Calculations on LaYV2O8 (I-4) with r²SCAN0 yield a calculated band gap of 5.65 eV.
With HSE06, we obtain for Al$_{2}$BAs$_{3}$ (#44) ((100) plane strained biaxially by +1%) a volume of 19.8 Å³ per atom.